When SnTe (Fm-3m) is measured, the formation enthalpy is -61.1 kJ/mol (cubic). At the r2SCAN+rVV10 level, rock-salt tin monotelluride shows a formation energy per atom of -0.28 eV per atom.
According to r2SCAN, hexagonal NiRh2Ti [P6_3/mmc] has a formation energy per atom of -0.58 eV per atom.